Simulation summary

When a neutral vacant Zr site (Va_Zr) in C15 ZrV2 [Fd-3m, #227] (simulation box of 24 atoms) is calculated with PBE, the electronic density of states near the Fermi level (within about 0.4 eV) is 1.460 states/eV per atom.